compound, symmetry, functional, modulus of rigidity (Hill average) [GPa], E_Hill [GPa], elastic modulus C11 [GPa], elastic modulus C12 [GPa], elastic modulus C13 [GPa], elastic modulus C33 [GPa]
tetragonal HgAg2SiTe4, I-42m, PBEsol, 14.72, 40.08, 60.96, 41.15, 43.06, 58.71
tetragonal MoNb2Si2, P4/mbm, PET-MAD-S 1.6 (machine-learned potential), 102.5, 259.3, 328.3, 128.1, 124.0, 259.4